First-principles data

Task: estimate the r2SCAN50 result for a neutral Te-on-S antisite (site 5 of 5) in Mo4S5Te3 (Pm) (24-atom cell) (remark: doubtful: the cells may be in different spin or electronic states, so their differences needn't come from the stated change).
Answer: calculated largest spacing between adjacent energy levels near the Fermi level 2.937 eV and calculated occupied-unoccupied gap 2.937 eV

Q: What does PET-OMat-S (machine-learned potential) give for a neutral V_Co center (next to 8 Fe) in tetragonal FeCo₂ (No. 123) (Fe-rich limit, 24-atom supercell)?
A: The ΔEf is 1.62 eV.

Task: estimate the HSE06 result for tetragonal BaCa₃Pd (No. 107).
Answer: calculated occupied-unoccupied gap 0.000 eV

Task: estimate the SOGGA11 result for a Ga_Zn center (site 1 of 2) in tetragonal MgHgZn₂Te₄ (No. 82) (1 out of 8).
Answer: calculated largest spacing between adjacent energy levels near the Fermi level 1.235 eV and calculated occupied-unoccupied gap 0.000 eV